Calculated properties

r2SCAN run on α-quartz silica, As at the Si position adjacent to H in an interstitial position, overall spin moment 1 μB when the defect charge is -1, 0 μB when it is -2, metastable arrangement when it is -1 (remark: one charge is never the lowest (negative U); the pair isn't bound at some charges; such energies were too low in their lab check) finished: vertical photoionization energy (electron release from charge -2) = 2.92 eV, vertical emission energy if radiative (hole capture at charge -2) = 3.69 eV
r2SCAN run on corundum (alumina), Au in an interstitial position, overall spin moment 0 μB when the defect charge is +1, 1 μB when it is 0, metastable arrangement when it is 0 (remark: one charge is never the lowest (negative U); it has rearranged away from the named sites; such energies were too low in their lab check) finished: vertical photoionization energy (electron release from charge 0) = 2.86 eV, vertical emission energy if radiative (hole capture at charge 0) = 4.29 eV
HSE06 run on beta-gallium oxide, Mg at the Ga position, 6-fold O-coordinated Ga site, mean distance 2.00 Å, total magnetic moment 2 μB for q = +1 and 1 μB for q = 0, metastable configuration for q = 0 (remark: the host also self-traps holes; such energies were too low in their lab check) finished: vertical photoionization energy (hole release from charge +1) = 1.55 eV
DD-r²SCAN run on monoclinic zirconia, Os at the Zr position, total magnetic moment 1 μB for q = +3 and 2 μB for q = +2 (remark: the host also self-traps holes; such values missed their lab check) finished: vertical photoionization energy (hole release from charge +3) = 1.80 eV
DD-r²SCAN run on GaN (gallium nitride), Ru in an interstitial position, overall spin moment 1 μB when the defect charge is +1, 0 μB when it is 0, metastable arrangement when it is 0 (remark: one charge is never the lowest (negative U); such values missed their lab check) finished: vertical photoionization energy (electron release from charge 0) = 1.46 eV, vertical emission energy if radiative (hole capture at charge 0) = 2.23 eV
r2SCAN run on monoclinic hafnium oxide [#14], Ru in an interstitial position, overall spin moment 0 μB when the defect charge is 0, 1 μB when it is -1, metastable arrangement when it is 0 (remark: a lower electronic state was found; one charge is never the lowest (negative U); such energies were too low in their lab check) finished: vertical photoionization energy (electron release from charge -1) = 2.53 eV
HSE06 run on 4H-SiC [P63mc], interstitial Ta, net spin 1 μB at charge 0 and 0 μB at charge -1 (remark: such energies were too low in their lab check) finished: vertical photoionization energy (electron release from charge -1) = 0.79 eV, vertical emission energy if radiative (hole capture at charge -1) = 2.35 eV, vertical photoionization energy (hole release from charge 0) = 3.11 eV
HISS run on cubic indium oxide, Bi at the In position, 6-fold O-coordinated In site, mean distance 2.19 Å, total magnetic moment 0 μB for q = +2 and 1 μB for q = +1, metastable configuration for q = +2 (remark: such values missed their lab check) finished: vertical photoionization energy (electron release from charge +1) = 2.46 eV